{"formula": "trigonal ZnRhTi", "sg": "P-3m1, no. 164", "xc": "DFT (LDA)", "electronic density of states near the Fermi level (within about 0.4 eV) [states/eV per atom]": 0.592}
{"formula": "Fe10Si", "case": "(100) film, thickness ≈ 10 Å, Co substituted for the outermost Fe", "xc": "DFT-PBEsol", "electronic density of states near the Fermi level (within about 0.2 eV) [states/eV per atom]": 0.925, "spin polarisation of the electronic states near the Fermi level [%]": -14.28, "largest single-site spin moment (m_max) [Bohr magnetons]": 2.777}
{"formula": "Pd2PtGe2", "sg": "Cmc21", "case": "(100) surface, 3.8 Å film", "xc": "PBEsol+DMFT", "calculated band gap Eg [eV]": 0.00}
{"formula": "Ta4IrCo", "sg": "P4/mcc", "case": "neutral Co vacancy, 24-atom cell", "xc": "HISS", "electronic density of states near the Fermi level (within about 0.4 eV) [states/eV per atom]": 0.692}
{"formula": "GaAl4As2Sb3", "sg": "R3m", "xc": "HSE12s", "calculated maximum gap around the Fermi energy [eV]": 1.005, "calculated HOMO-LUMO gap [eV]": 1.005}
{"formula": "monoclinic Nb2Hf2CN3", "sg": "P2/m, no. 10", "case": "neutral nitrogen on the carbon site, 32-atom cell, chemical potentials of the pure elements", "xc": "DFT-PBEsol", "energy of formation [eV]": -1.85}
{"formula": "Sc4InAlN6", "sg": "P3m1", "case": "C substituting for N (site 1 of 6), 1 in 24", "xc": "r2SCAN+rVV10", "substitutional energy [eV]": 4.29}
{"formula": "tetragonal NiNb2", "sg": "I4/mcm, no. 140", "xc": "DFT-r2SCAN", "enthalpy of formation [eV per atom]": -0.17}
{"formula": "trigonal ordered Ba0.5Sr0.5SO4", "sg": "P-3m1, no. 164", "case": "lanthanum-for-strontium substitution, doped with 16.7% lanthanum", "xc": "RS-DDH", "calculated maximum gap around the Fermi energy [eV]": 6.244, "calculated HOMO-LUMO gap [eV]": 2.359, "M_tot per cell [Bohr magnetons]": 1, "largest single-site spin moment (m_max) [Bohr magnetons]": 0.360}
{"formula": "rhombohedral AlAg4Mg3", "sg": "R-3m, no. 166", "xc": "DFT-r2SCAN", "electronic density of states near the Fermi level (within about 0.4 eV) [states/eV per atom]": 0.251}
{"formula": "orthorhombic CrO2", "sg": "Pnma, no. 62", "case": "sulfur-for-oxygen substitution (site 2 of 2), doped with 12.5% sulfur", "xc": "M06-SX", "largest single-site spin moment (m_max) [Bohr magnetons]": 2.800}
{"formula": "tetragonal Co2FeCr (100)", "sg": "I-4m2, no. 119", "case": "thickness t = 3.5 Å", "xc": "MACE-MPA-0 (machine-learned potential)", "surface energy γ [J/m2]": 2.37}